Computed values

- Sc5CoIn4 in P4/mmm: r2SCAN meta-GGA logarithmic derivative of the magnetic moment with respect to volume 0.71, B 75.9 GPa
- monoclinic Ca₂Co in C2/m: r2SCAN+rVV10 logarithmic derivative of the magnetic moment with respect to volume 0.65, B 19.9 GPa
- HfVZn4 in F-43m: r2SCAN meta-GGA logarithmic derivative of the magnetic moment with respect to volume 1.17, B 120 GPa
- tetragonal La₃Zn in P4/mmm: r2SCAN meta-GGA logarithmic derivative of the magnetic moment with respect to volume 1.39, B 33.4 GPa
- tetragonal MnNi₁₂Zn₃ in P4/mmm: r2SCAN meta-GGA logarithmic derivative of the magnetic moment with respect to volume 1.10, B 188 GPa
- Zr5MnFe4 in P4/mmm: r2SCAN meta-GGA logarithmic derivative of the magnetic moment with respect to volume 1.92, B 108 GPa
- cubic gadolinium dodecaboride in Fm3̄m: r2SCAN meta-GGA logarithmic derivative of the magnetic moment with respect to volume 0.01, B 221 GPa
- cubic La₁₂Co₆Bi in Im3̄: r2SCAN meta-GGA logarithmic derivative of the magnetic moment with respect to volume 3.73, B 38.1 GPa
- Ni5In in Cmmm: r2SCAN meta-GGA logarithmic derivative of the magnetic moment with respect to volume 1.60, B 181 GPa
- tetragonal La₂Y₂Ge₂N in I4/mmm: r2SCAN meta-GGA logarithmic derivative of the magnetic moment with respect to volume 1.66, B 78.6 GPa
- tetragonal CrRhPd₂ in P4/mmm: r2SCAN meta-GGA logarithmic derivative of the magnetic moment with respect to volume 0.69, B 189 GPa
- Ni8Ir in I4/mmm: r2SCAN meta-GGA logarithmic derivative of the magnetic moment with respect to volume 0.71, B 230 GPa